{"formula": "Ga3Sn", "sg": "Cm, no. 8", "xc": "PBE", "theoretical bandgap energy [eV]": 0.00}
{"formula": "Mg4Zn3O7", "sg": "R-3m, no. 166", "case": "+1.2% biaxial strain in the (0001) plane", "xc": "PBE", "conduction-band effective mass [mₑ]": 0.32}